Calculated properties

Compound & Symmetry & Case & Functional & Remark & Axial ¹⁹³Ir hyperfine coupling b (A∥ = a + 2b) [MHz] \\
\hline
quartz (silicon dioxide) & P3$_{2}$21 & Ir interstitial, charge +1, spin 1, about C2 symmetry, nucleus: Ir with 2 O at 2.08 Å, part of the defect and with the most spin & r2SCAN on HSE06 geometries & transition-metal guests' couplings missed their lab check; the orbital term is left out, and may be large; the isotropic part lacks core polarization; in a test radical the isotropic part was over 25% off the all-electron value & 3.03 \\
elemental silicon (Si) & - & Ir interstitial, charge 0, spin 1/2, about Cs symmetry, nucleus: Ir with 6 Si at 2.33 to 2.44 Å, part of the defect, 2.33 Å from the atom with the most spin & HSE & transition-metal guests' couplings missed their lab check; the orbital term is left out, and may be large; the isotropic part lacks core polarization; in a test radical the isotropic part was over 25% off the all-electron value & -5.22 \\